DFT results

With HSE06, we obtain for Mo2O4(P2O7) [Pnma] a calculated direct band gap of 4.31 eV and a calculated band gap with SOC of 4.22 eV.
Calculations on AgPdCaBa [No. 160] with r2SCAN yield a density of states at the Fermi level of 0.45 per eV per atom.
Calculations on IrRuScSi2 [No. 119] with r2SCAN yield an avg. Bader vol. (Sc) of 11.3 Å3, an avg. Bader vol. (Ru) of 19.3 Å3, an avg. Bader vol. (Ir) of 23.1 Å3 and an avg. Bader vol. (Si) of 12.2 Å3.
Calculations on RuTiSi [No. 62] with r2SCAN yield a dNN(Ru–Si) of 2.38 Å and a dNN(Ti–Si) of 2.70 Å.
Calculations on calcium metatantalate (CaTa2O6) [No. 62] with r2SCAN yield a density-of-states mass of conduction electrons of 2.0 m_e, an effective density of states in the conduction band at 300 K of 7.2e+19 cm⁻³, an energy separation to the next conduction band of 0.07 eV, a valence-band hole effective mass of 6.5 m_e, a hole DOS effective mass of 9.4 m_e and a VB effective density of states at 300 K of 7.2e+20 cm⁻³.
With HSE06, we obtain for MgTlKF4 [No. 107] a calculated band gap of 5.13 eV.
Calculations on PtIrZr2 [No. 38] with r2SCAN yield a formation energy per atom of -1.08 eV per atom.
With r2SCAN, we obtain for PtPd2Fe2 [No. 71] an ε′(633 nm) of 1.7 and an imaginary part of the dielectric function at 633 nm of 27.
With r2SCAN+rVV10, we obtain for SnPtS3 [No. 62] a dNN(Pt–S) of 2.38 Å and a dNN(Sn–S) of 2.60 Å.
With r2SCAN, we obtain for AuBiOTe [No. 129] a 2p-projected electron count per O site in the occupied bands of 4.9, a DOS-weighted average of E − E_VBM over occupied O 2p states of -4.58 eV, a 5s-projected electron count per Te site in the occupied bands of 1.9, a DOS-weighted average of E − E_VBM over occupied Te 5s states of -11.47 eV, a 5p-projected electron count per Te site in the occupied bands of 4.5 and a DOS-weighted average of E − E_VBM over occupied Te 5p states of -2.91 eV.
Calculations on TiAuAl [P63/mmc] with r2SCAN yield a bulk elastic modulus of 137 GPa.
Calculations on NpCrSc2O8 [No. 65] with r2SCAN yield a total magnetic moment per atom of 0.00 μB/atom.
With r2SCAN+U shifted to the HSE06 gap, we obtain for Na6Fe2C4O16S [No. 70] a direct absorption edge (α = 1 μm⁻¹) of 5.14 eV, a calculated E_onset − Eg of 1.01 eV, a direct absorption edge (α = 10 μm⁻¹) of 6.81 eV, an optical absorption coefficient for vertical transitions at a wavelength of 589 nm of 0.00 per μm and a photovoltaic efficiency limit of a 0.5 μm film from direct optical transitions of 0.0 %.
Calculations on TiMn2Na2S6 [No. 12] with r2SCAN yield a total magnetic moment per atom of 0.00 μB/atom.
Calculations on CsAu2AsS4 [I222] with r2SCAN+rVV10 yield an avg. Bader vol. (Cs) of 36.9 Å3, an avg. Bader vol. (Au) of 28.1 Å3, an avg. Bader vol. (As) of 14.5 Å3 and an avg. Bader vol. (S) of 28.2 Å3.
With r2SCAN+U, we obtain for orthorhombic yttrium orthoferrite an electron effective mass along the a axis of 2.3 m_e, a me* along c of 5.7 m_e and a conduction-band effective mass along b of 7.2 m_e.
Calculations on Au2Sb [No. 63] with r2SCAN yield a σ_abs/V for a small spherical nanoparticle in water at λ = 400–700 nm of 14 μm²/μm³ and a σ_abs/V for a small spherical nanoparticle in water at λ = 700–1350 nm of 2.7 μm²/μm³.
With r2SCAN, we obtain for Sn2PtRuNb2 [No. 122] a shear modulus G of 69.9 GPa, a modulus of elasticity in tension of 185 GPa, a Poisson's ratio of 0.32, a mass per unit volume of 9.98 g/cm^3, a bulk modulus of 173 GPa and an A^U of 0.01.
Calculations on RhRu2Zr4 [No. 166] with r2SCAN yield a reflectivity (450 nm) of 49 %, a reflectivity (550 nm) of 46 %, a reflectivity (633 nm) of 53 % and a reflectivity (650 nm) of 54 %.
With r2SCAN, we obtain for Zr3HfSi2 [No. 42] a Fermi-level density of states g(EF) in the presence of SOC of 0.44 per eV per atom and a cohesive energy with SOC of 6.16 eV per atom.
With r2SCAN, we obtain for Pd4Pt3Zn2 [C2/m] a density of states at the Fermi level of 0.86 per eV per atom.
With r2SCAN, we obtain for LaMg6In6 [Immm] (remark: metallic, and in good metals electrons carry most of the heat) a bulk modulus divided by modulus of rigidity of 1.75, a speed of sound (longitudinal) of 4.02 km/s, a transverse speed of sound of 2.29 km/s, a Debye-averaged speed of sound of 2.55 km/s, a Debye temperature θD of 262 K and a minimum lattice thermal conductivity κ_min of 0.57 W/(m·K).
With GW (G₀W₀@r2SCAN), we obtain for MnMg2Se3 [No. 44] a calculated direct band gap of 3.93 eV, a calculated band gap with SOC of 3.86 eV, a QP renormalization factor Z_VBM of 0.76 and a quasi-particle pole strength at the conduction band bottom of 0.81.
With r2SCAN, we obtain for InCu2Y2 [No. 127] a position of the reflectivity dip of 540 nm and a R at the reflectance dip of 43 %.